DFT results

manganese oxide (MnO2) (P4_2nm, #102) by PBEsol+U -> net magnetization 0.0 μB per atom